Within GGA-PBEsol, NaRhSe2 (space group R-3m) is found to have a formation energy of -0.69 eV/atom.
Within PET-OMat-S (machine-learned potential), stannite-type Cu2HgGeS4 is found to have a formation energy of -0.29 eV/atom.
Within MACE-MPA-0 (machine-learned potential), Na2CuAsS4 (space group I-42m) is found to have a formation energy of -0.49 eV/atom.
Within MS1, SrPbTe2 (space group R-3m) is found to have a formation energy of -1.08 eV/atom.
Within MS-PBEl, Sr3BPO3 (space group P6_3/mmc) is found to have a formation energy of -2.33 eV/atom.
NiCdGa (space group Amm2) was studied in PET-OMat-S (machine-learned potential), where its formation energy equals -0.13 eV/atom.
NbRu2 (space group I4/mmm) was studied in HSE (remark: doubtful: it includes the strain energy of another functional's geometry), where its formation energy equals -0.08 eV/atom.
MgInSc2Ni (space group Cmcm) was studied in BLYP, where its formation energy equals -0.37 eV/atom.
ZrSe3 (space group P2_1/m) was studied in HSE06+D3(BJ), where its formation energy equals -1.27 eV/atom.
Y2TiNbGe2 (space group P-4m2) was studied in HSE, where its formation energy equals -0.80 eV/atom.
Sc4Al3InO12 (space group P-1) was studied in r²SCAN, where its formation energy equals -3.33 eV/atom.
Within SevenNet-l3i5 (machine-learned potential), Ti3FeIrGa3 (space group P-6) is found to have a formation energy of -0.61 eV/atom.